Simulation summary

gas-phase ion-pair formation e⁻ + MoCl4(thf)2 → MoCl3(thf)2⁺ + Cl⁻ + e⁻, thf: tetrahydrofuran by r2SCAN-D4//ωB97X-D3(BJ) (remark: not checked against measurements) => thermodynamic threshold energy at 0 K 5.63 eV
the gas-phase dissociative ionization e⁻ + LaCl3(CO) → LaCl3⁺ + CO + 2 e⁻ by PBE0-D3(BJ)//ωB97X-D3(BJ) (remark: not checked against measurements) => thermodynamic threshold energy at 0 K 10.43 eV